Simulation summary

Task: estimate the DFT-r2SCAN result for Sn on Ga's site in InGaZnO4 (P2/m) (with its cations ordered, in its lowest form at each charge) (remark: not checked against measurements).
Answer: lowest principal value of the force dipole tensor at defect charge q = +1, Fermi level at the top of the valence band (positive when it dilates the crystal) 7.6 eV, intermediate principal value of the elastic dipole tensor (positive = expansive) for charge state +1, Fermi level at the VBM 8.9 eV and largest principal value of the elastic dipole tensor in charge state +1 with the Fermi level at the VBM (positive for lattice expansion) 13.6 eV

Task: estimate the rev-vdW-DF2//r²SCAN+rVV10 result for the reaction HF(g) → F(surface) + 1/2 H2(g) on initially bare AlN(10-10), after adsorbing 4.3 F per nm² (0.93 nm² cell) (remark: not checked against measurements; a rebuilt layer, which a real surface needn't reach).
Answer: coverage-averaged reaction energy, 0 → this coverage -1.32 eV

Task: estimate the LAK on r²SCAN geometries result for a Ga atom (bonded to 6 O; to 5 O without the defect; 3.49 Å from the defect) at an O vacancy (charge +2; the missing O was bonded to 1 Ga and 2 Zn; nearest metals Ga at 1.8 Å, Zn at 2.1 Å, Zn at 2.2 Å, Ga at 3.2 Å and Zn at 3.5 Å) in amorphous GaZnO_x (Ga/Zn = 1/1) (remark: such values missed their lab check; a learned potential made the glass).
Answer: nuclear quadrupole coupling constant C_Q of ⁷¹Ga -17.7 MHz

Task: estimate the ωB97M-V//PBE0-D3(BJ) result for the gas-phase reaction Sn(dmp)2 → Sn(dmp) + dmp (dmp: 3-dimethylaminopropyl) (remark: not checked against measurements).
Answer: bond dissociation enthalpy (BDE) at 298 K 268.4 kJ mol⁻¹, reaction free energy at 298 K and 1 bar 201 kJ mol⁻¹, reaction free energy at 500 K and 1 bar 154 kJ mol⁻¹ and reaction free energy at 700 K and 1 bar 107 kJ mol⁻¹

Task: estimate the ωB97M-V/SMD//B3LYP-D4 result for hydrolysis of Si(OH)3–N(CH3)2 (a cluster mimicking SiCN) at the Si–N bond promoted by H3PO4(aq) (3 further explicit waters, etchant at 1 mol/L, associative path) (remark: this method missed its lab check; in ωB97M-V/SMD it lies below a neighboring minimum, so is no barrier from that side).
Answer: Gibbs free energy of the second transition state (H transfer) relative to the separated reactants at 25 °C -15.9 kJ mol⁻¹

Task: estimate the HSE06-D3(BJ)//r²SCAN+rVV10 result for the etch step (*Si)2(*SiH)SiCl + HCl(g) → (*Si)(*SiH)SiCl2 + *SiH (HCl breaking the Si-Si back bond) on Si(100)-(2×1) slab fully H-capped at the dimers, one H per dimer atom (1.18 nm² cell) (remark: not checked against measurements; other bonds change too).
Answer: E(product) − E(separated reactants) -0.08 eV

Task: estimate the PBEsol + Boltzmann transport with a constant mean free path result for BaPtSi3 (I4mm, no. 107) (r2SCAN structure) (remark: the same calculation in r2SCAN missed its lab check).
Answer: apparent carrier conc. n_Hall at 295 K (from magnitude of avg. RH) 3.34 ×10²² cm⁻³ and Hall mobility per nm of mean free path at 295 K 1.12 cm²/Vs

Q: What does r²SCAN+rVV10 give for the band of the Si-N stretch of NH2 bonded to Si (mixed with the bend of NH bonded to two Si; motion of the slab's own bonds; one mode per cell) at the reacting site after the step N-H* + SiMe2(NMe2)2 → N-SiMe2(NMe2)* + HNMe2 on β-Si3N4(0001) with 6.0 NH2 and 6.0 NH per nm² (1.5 nm² cell) (remark: the product may have lower forms)?
A: The average length of the stretching bonds is 1.717 Å, the Cartesian harmonic force constant k coupling the two atoms along their bond is 21.4 eV/Å² and the relative contribution of the named vibration to the band is 34 %.

Q: What does DFT-HSE06 give for Pt5GaP (P4/mmm) (r2SCAN structure) (remark: the lattice has imaginary phonons at 295 K in one or more functionals)?
A: The a-axis ρ₀λ figure of merit in the constant-mean-free-path approximation is 48.6 ×10⁻¹⁶ Ω m², the ρ₀λ product along c (constant mean free path approximation) is 35.1 ×10⁻¹⁶ Ω m² and the ρ·λ (constant-MFP model, with ρ taken as 3/Tr σ) is 43.1 ×10⁻¹⁶ Ω m².

Q: What does HSE06 ΔSCF give for a Si atom (bonded to 3 O at 1.62 to 1.65 Å and 1 N at 1.74 Å; 4.4 Å into the amorphous SiO2 from the interface) in a stack of nitrided SiO2/Si(001) (remark: atoms' shifts narrowly missed their lab check; one small model of the interface; the frozen core made Si's shifts 12% too large in test molecules; includes this model's interface dipole)?
A: The EB − ⟨EB⟩ for Si 2p (average taken inside the Si layer) is 4.08 eV.

Q: What does rev-vdW-DF2//r²SCAN+rVV10 give for the reaction O-SiMe3* + N2O → O-SiMe2(OMe)* + N2 (oxidant's insertion; following O-H* + SiMe3(NMe2) → O-SiMe3* + HNMe2; the grafted Si is bonded to one O of the surface) on α-cristobalite SiO2(101) with 4.9 single silanols per nm² (1.63 nm² cell) (remark: not checked against measurements)?
A: The forward reaction barrier from the adsorbed state is 2.48 eV, the ETS relative to separated reactants is 2.25 eV, the energy barrier of the reverse surface reaction, from adsorbed products is 5.26 eV and the overall energy barrier including desorption (largest rise from any state to a later one) is 2.48 eV.

Q: What does B2GP-PLYP-D3(BJ)//ωB97X-D3(BJ) give for gaseous Ru(allyl)I (name: (allyl)iodoruthenium) (remark: not checked against measurements; a ground state's spin is unsure)?
A: The ionization energy (adiabatic) is 7.65 eV.

Q: What does DFT-HSE06 give for ZrRhSn (P-62m, no. 189) (r2SCAN structure)?
A: The a-axis ρ₀λ figure of merit in the constant-mean-free-path approximation is 261 ×10⁻¹⁶ Ω m², the ρ₀λ product along c (constant mean free path approximation) is 12.6 ×10⁻¹⁶ Ω m² and the ρ·λ (constant-MFP model, with ρ taken as 3/Tr σ) is 34.5 ×10⁻¹⁶ Ω m².

Q: What does r²SCAN+rVV10 give for a free-standing (111) slab of polar orthorhombic (Pca21) Hf0.5Zr0.5O2 with 5 cation layers (polar axis c, Hf and Zr in alternate planes, with 5 H2O taken up on each face per 45 Å² cell) (remark: not checked against measurements)?
A: The mean cation Bader charge QB in cation layer 1 from the positively polarised surface is 2.67 e, the mean cation Bader charge QB in cation layer 2 from the positively polarised surface is 2.67 e, the mean cation Bader charge QB in cation layer 3 from the positively polarised surface is 2.67 e, the mean cation Bader charge QB in cation layer 4 from the positively polarised surface is 2.67 e and the mean cation Bader charge QB in cation layer 5 from the positively polarised surface is 2.68 e.

Task: estimate the DFT-r2SCAN result for Al (Fm-3m, no. 225) (in biaxial tension in (110), equal strains in the plane, free along its normal).
Answer: stiffness of the softest long-wavelength acoustic mode at 8% biaxial strain 15.4 GPa and stiffness of the softest long-wavelength acoustic mode at 12% biaxial strain 4.4 GPa

Q: What does detailed balance with unit sticking on optB88-vdW//rev-vdW-DF2 give for SiCl3F adsorbed on Mo/Si-terminated tetragonal MoSi2(110) (remark: the same calculation in rev-vdW-DF2 missed its lab check on binding energies)?
A: The log10 k_des (s⁻¹) at 200 °C is -2.2, the log10 k_des (s⁻¹) at 300 °C is 1.0 and the log10 k_des (s⁻¹) at 400 °C is 3.2.

Q: What does TASK on r²SCAN geometries give for 3C-SiC:Te (F-43m, [Te] = 1.5×10²¹ cm⁻³, 3.12% of C sites) (periodic array of neutral dopants, at the undoped r2SCAN lattice, no spin-orbit coupling) (remark: not checked against measurements)?
A: The doping shift ΔEv of the lowest-energy component of the split VB edge is -0.811 eV, the VBM spectral weight (lowest split component) is 10 %, the shift caused by doping in the second lowest of the levels split from the top of the valence band is 0.060 eV and the spectral weight (SW) of the second lowest of the levels split from the top of the valence band is 88 %.

Q: What does rev-vdW-DF2 give for substitutional I at a site 0.7 Å below the Ru(10-10) surface (I relaxes off the site) (remark: this method missed its lab check on pure metals)?
A: The substitution energy of I for Ru (I referenced to gas-phase HI minus ½ H2, Ru to solid Ru) is -1.54 eV and the E_seg (vs. equivalent site 4.6 Å deep, negative when this site is preferred) is -5.19 eV.

Task: estimate the rev-vdW-DF2//r²SCAN+rVV10 result for tetrakis(dimethylamido)molybdenum adsorbed on a full inhibitor layer of aniline (bound by aniline → C6H6N* + ½ H2; 2.6 per nm²) on clean Mo(110) surface (1.54 nm² cell) (remark: not checked against measurements).
Answer: adsorption energy for molecular (undissociated) adsorption, negative if favourable -0.67 eV

Q: What does RPBE//PBE0-D3(BJ) give for the gas-phase reaction CH3C(CH2)NH2 → CH3C(CH2)NH + H?
A: The enthalpy of reaction at 298 K is 344.4 kJ mol⁻¹.

Q: What does optB88-vdW//rev-vdW-DF2 give for the elementary step Ta(CH3CH(CH2)CH3)(CH3)3Cl* → Ta(CH3C(CH2)CH3)(CH3)3Cl* + H* over Al3Ta(110) with Al termination (remark: this method puts whole depositions too far uphill)?
A: The ΔEr (each adsorbed species calculated separately) is 0.74 eV.

Task: estimate the dielectric-dependent range-separated hybrid r²SCAN result for free-standing monolayer WSe2 (2H) under 2% biaxial compression (remark: such values missed their lab check).
Answer: valence band maximum vs. vacuum -5.70 eV

Task: estimate the ωB97M-V//r²SCAN+rVV10 result for the reaction Ga(CH3)2* → GaCH3* + CH3* (decomposition of an adsorbed fragment; the group's CH3 moves to a surface Ga atom that is three or more bonds from its site, and its Ga atom bonds to a surface N atom that is two bonds from its site) at two bonded surface atoms (Ga-H and N-Ga(CH3)2) on otherwise adsorbate-free GaN(10-10) surface (1.32 nm² cell) (remark: not checked against measurements).
Answer: reaction energy, E(products) − E(reactants) -0.16 eV and reaction energy to the product, at the best site found -0.31 eV

Task: estimate the r²SCAN on HSE06 geometries result for interstitial O in cubic Y2O3 (Ia-3) (charge -1, spin 1/2, about C1 symmetry, nucleus: Y with 7 O at 2.25 to 2.46 Å, 2.46 Å from the atom with the most spin) (remark: this charge is never the stable one).
Answer: spin-up minus spin-down electron count in the atom's Voronoi cell 0.004 electrons